First-principles data

We ran HSE on substitutional iron on the gallium site (Fe_Ga) in InGaZnO4 (IGZO) (P2/m) (Ga and Zn ordered in rows, charge 0, spin 5/2, about Cs symmetry, nucleus: Zn with 4 O at 1.97 to 2.00 Å, 3.32 Å from the atom with the most spin, mean of 2 alike) (remark: the isotropic part lacks core polarization) and found that its a_iso(⁶⁷Zn) is 1.06 MHz and its b(⁶⁷Zn) (hyperfine convention A∥ = a + 2b) is 0.23 MHz. When substitutional cobalt on the zinc site (Co_Zn) in wurtzite zinc(II) oxide (P63mc) (charge +1, spin 2, about Cs symmetry, nucleus: Zn with 4 O at 1.96 to 2.03 Å, 3.23 Å from the atom with the most spin, mean of 2 alike) is calculated with r2SCAN on HSE06 geometries (remark: the isotropic part lacks core polarization), the a_iso(⁶⁷Zn) is -0.48 MHz and the b(⁶⁷Zn) (hyperfine convention A∥ = a + 2b) is 0.26 MHz.